{"compound": "vitreous SiO2", "system": "one N2 molecule, at the transition state in the bottleneck of one simulation cell, within a ring of 7 Si and 7 O, centered 2.23 Å from the nearest atom of the unperturbed glass, shortest contact N···O 2.54 Å", "method": "r2SCAN+rVV10", "remark": "a learned potential made the glass", "harmonic wavenumber of the guest with the glass held still (highest mode) [cm-1]": 2490, "harmonic wavenumber of the guest with the glass held still (2nd highest mode) [cm-1]": 270, "harmonic wavenumber of the guest with the glass held still (3rd highest mode) [cm-1]": 240, "harmonic wavenumber of the guest with the glass held still (4th highest mode) [cm-1]": 200, "harmonic wavenumber of the guest with the glass held still (5th highest mode) [cm-1]": 180}